1. wolframite-type MgWO4 [P2/c], Mn substituting for W, 1 in 4: r²SCAN+rVV10 M_tot per cell 1 μ_B, largest local spin magnetic moment μ_spin 1.261 μ_B
2. In4Ga3Sb7 [Imm2], Ti substituting for In (site 1 of 4), 1 in 8: LDA (remark: doubtful: the moment doesn't fit the electron count, so bands are partly filled on this k-mesh) M_tot per cell 0.558 μ_B, largest local spin magnetic moment μ_spin 0.414 μ_B
3. NiMn2Te4 [I4_1/amd, tetragonal], Al substituting for Ni (AlNi), 1 in 4: HSE06 (remark: doubtful) M_tot per cell 27.74 μ_B, largest local spin magnetic moment μ_spin 4.090 μ_B
4. wurtzite indium nitride [P6_3mc, hexagonal], Li substituting for In (LiIn), 1 in 18: PBEsol (remark: doubtful) M_tot per cell 0.147 μ_B, largest local spin magnetic moment μ_spin 0.036 μ_B
5. Cs3GeF7 [P4/mbm], neutral Cs vacancy (6-fold site), 44-atom cell: r²SCAN+D3(BJ) M_tot per cell 1 μ_B, largest local spin magnetic moment μ_spin 0.314 μ_B
6. Si5CGe4 [I-4, tetragonal], vanadium substituting for Si (next to 1 C), 1 in 15: mTASK M_tot per cell 1 μ_B, largest local spin magnetic moment μ_spin 1.735 μ_B
7. GaAl7P8 [P-42m, tetragonal], Si substituting for Al (SiAl) (site 2 of 4), 1 in 14: mTASK (remark: doubtful) M_tot per cell 0.476 μ_B, largest local spin magnetic moment μ_spin 0.063 μ_B
8. ZnMn2SnO6 [R3, rhombohedral], Se substituting for O (SeO) (3-fold site), 1 in 24: r²SCAN+rVV10 M_tot per cell 32 μ_B, largest local spin magnetic moment μ_spin 3.707 μ_B
9. Sr2CaI6, S substituting for I (SI) (next to 2 Ca and 1 Sr) in a sheet, 1 in 18: PBEsol M_tot per cell 1 μ_B, largest local spin magnetic moment μ_spin 0.517 μ_B
10. Ca2BiSbO6 [R3], Sn substituting for Bi, 1 in 4: r2SCAN M_tot per cell 1 μ_B, largest local spin magnetic moment μ_spin 0.192 μ_B
11. MgRh2NiN [P4/mmm], Mn substituting for Ni, 1 in 6: HSE06 M_tot per cell 2.072 μ_B, largest local spin magnetic moment μ_spin 3.355 μ_B
12. Tl2InTiCl6 [R-3], Mn substituting for Ti, 1 in 4: HSE12 M_tot per cell 7 μ_B, largest local spin magnetic moment μ_spin 4.609 μ_B
13. silver hydrogen phosphate [P3_112, trigonal], Pt substituting for Ag (PtAg) (5-fold site), 1 in 6: MGGAC M_tot per cell 0.999 μ_B, largest local spin magnetic moment μ_spin 0.457 μ_B
14. rhombohedral perovskite LAO, W substituting for La (WLa), 1 in 8: PBEsol M_tot per cell 3 μ_B
15. In5Ga3P4As4 [Cm, monoclinic], Ru substituting for Ga (RuGa) (site 2 of 3), 1 in 6: r2SCAN (remark: doubtful) M_tot per cell 1 μ_B, largest local spin magnetic moment μ_spin 0.526 μ_B
16. VMo2S4 [P-1], W substituting for Mo, 1 in 8: r2SCAN M_tot per cell 0.005 μ_B
17. Cu2GaAlSe4 [I-42m, tetragonal], Sn substituting for Al (SnAl), 1 in 5: r2SCAN M_tot per cell 0.926 μ_B, largest local spin magnetic moment μ_spin 0.126 μ_B
18. β-gallium selenide [P6_3/mmc, hexagonal], Na substituting for Se (NaSe), 1 in 16: LDA (remark: doubtful: the moment doesn't fit the electron count, so bands are partly filled on this k-mesh) M_tot per cell 0.622 μ_B, largest local spin magnetic moment μ_spin 0.046 μ_B
19. Mn5Si3 [P6_3/mcm, hexagonal], Co substituting for Mn (CoMn) (15-fold site), 1 in 20: HSEsol (remark: doubtful: the cells may be in different spin or electronic states, so their differences needn't come from the stated change) M_tot per cell 61.19 μ_B
20. SnS2 [I-42d], Bi substituting for Sn, 1 in 10: PBEsol+D3(BJ) M_tot per cell 1 μ_B, largest local spin magnetic moment μ_spin 0.116 μ_B
21. WMoSSe3 [R3m], F substituting for S, 1 in 4: r²SCAN+D3(BJ) (remark: doubtful) M_tot per cell 0.125 μ_B, largest local spin magnetic moment μ_spin 0.043 μ_B
22. La2STe2 [Cmc21], Sb substituting for Te (10-fold site), 1 in 12: PBEsol M_tot per cell 1 μ_B, largest local spin magnetic moment μ_spin 0.362 μ_B
23. hexagonal YGaO3 [P6_3cm, hexagonal], Te substituting for Ga (TeGa), 1 in 6: LMBJ (remark: doubtful) M_tot per cell 1 μ_B
24. 6H-BTO, Cu substituting for Ti (CuTi) (site 1 of 2), 1 in 6: PBEsol M_tot per cell 1 μ_B, largest local spin magnetic moment μ_spin 0.526 μ_B